Simulation summary

a-Al2O3 with an OH site density of 7.2 sites/nm², benzenethiol adsorbed, cell footprint 1.11 nm²; r2SCAN+rVV10 (remark: one patch of a glass that a learned potential made; the slab has a lower form); shortest distance from the molecule's S to the surface's Al: 2.67 Å; net Bader charge of the adsorbed molecule: 0.05 e